Computed values

With PET-MAD, in a cluster expansion on structures that the potential relaxed and DFT didn't, we obtain for Ga1 O6 Sb1 Sn1 (P42nm, #102) (pair: Sb Sn) a critical temperature for disordering predicted by a machine-learned interatomic potential's cluster expansion of 720 K, a temperature of complete disorder from a cluster expansion fitted to a machine-learned potential of 760 K, a fraction of antisite defects at 1000 K (ML potential cluster expansion) of 50 % and a chemical ordering energy from a cluster expansion fitted to a machine-learning potential of 13 meV/atom.